Calculated properties

With r²SCAN+rVV10, we obtain for t-phase ZrO2 (P42/nmc) with 3.12% Ca (cation-site basis) and 1.56% compensating O vacancies (O-site basis) (-3% biaxial strain relative to the polar phase's (111) plane, lowest-energy orientation for this phase, one Zr31CaO63 SQS cell) (remark: the tetragonal cell is distorted, and is tetragonal only on average) a mean Bader net atomic charge on calcium of 1.58 e, a mean Bader net atomic charge on zirconium of 2.68 e and a mean Bader net atomic charge on oxygen of -1.34 e.
With r²SCAN+rVV10, we obtain for Hf0.5Zr0.5O2 (polar orthorhombic Pca2₁) doped with Ca on 3.12% of the cation sublattice and charge-balanced by vacancies on 1.56% of O sites (0% biaxial strain relative to the polar phase's (111) plane, lowest-energy orientation for this phase, one Zr16Hf15CaO63 SQS cell) a mean Bader net atomic charge on calcium of 1.58 e, a mean Bader net atomic charge on hafnium of 2.73 e, a mean Bader net atomic charge on zirconium of 2.69 e and a mean Bader net atomic charge on oxygen of -1.36 e.